{"formula": "inverse Heusler Mn2CoAl", "xc": "HSEsol", "remark": "doubtful", "theoretical band-gap energy [eV]": 0.0}
{"formula": "trirutile-type magnesium tantalate", "case": "uniaxial strain ∥ [110]: +3%", "xc": "HSE06", "effective mass of electrons [m_0]": 1.78}
{"formula": "Li2AgAsSeS3", "sg": "Cm", "case": "biaxial ε∥ = -1.2%, (100) plane", "xc": "MACE-MPA-0 (machine-learned potential)", "volume [Å³/atom]": 22}
{"formula": "MnFe2Si3", "sg": "Cmmm", "xc": "vdW-DF2", "theoretical band-gap energy [eV]": 0.0}
{"formula": "MgAl2N", "sg": "P63/mmc", "xc": "PBEsol", "theoretical band-gap energy [eV]": 0.0}
{"formula": "moganite (SiO2)", "sg": "C2/c", "case": "-1.5% uniaxial strain along [100]", "xc": "r²SCAN", "longest O–X distance (X = first-shell neighbor) [angstrom]": 1.621, "mean strain normal to the load axis [%]": 0.169}
{"formula": "PtNiAl2", "sg": "I-4m2", "xc": "r²SCAN", "bulk modulus K [GPa]": 190}
{"formula": "PdAuSn", "sg": "F-43m", "xc": "vdW-DF-C09", "remark": "doubtful: it includes the strain energy of another functional's geometry", "ΔEf [eV per atom]": 0.0}
{"formula": "Mn5SeTe4", "sg": "I-4m2", "case": "in the ferromagnetic phase", "xc": "PBEsol", "N(E) within ~0.4 eV of EF [states/eV per atom]": 0.646, "spin polarization near the Fermi level [%]": -56.36, "largest atomic spin magnetic moment [μB]": 4.386}
{"formula": "AuGaOS", "sg": "P21/c", "xc": "PBEsol", "volume [Å³/atom]": 18}
{"formula": "In3AlP2Sb2", "sg": "Amm2", "xc": "HSE06", "theoretical band-gap energy [eV]": 0.6}
{"formula": "Ba2Bi2O5", "sg": "P21/c", "case": "uniaxial strain ∥ [010]: +1.5%", "xc": "r²SCAN", "volume [Å³/atom]": 19}
{"formula": "Sr2TeSe2", "sg": "I4/mmm", "case": "external pressure of 1 GPa", "xc": "rMS-RPBEl", "hole conductivity effective mass (directional harmonic mean) [m_0]": 0.604}
{"formula": "Sr4SnGeO8", "sg": "Cmmm", "xc": "PBEsol", "effective mass of electrons [m_0]": 0.37}
{"formula": "RbMgAgTe2", "sg": "Cmme", "xc": "r²SCAN", "ΔEf [eV per atom]": -0.9}
{"formula": "Nb7Cr", "sg": "I4/mmm", "xc": "MACE-MPA-0 (machine-learned potential)", "remark": "without LO-TO splitting", "top zone-centre optical mode [1/cm]": 223}